Computed values

compound, system, functional, "near-Fermi-level density of states (DOS, window half-width ≈ 0.4 eV) [states/eV per atom]"
nine-layer rhombohedral BaRuO3, "As_Ru center (site 2 of 2), 1 in 6", DFT-LDA, 0.555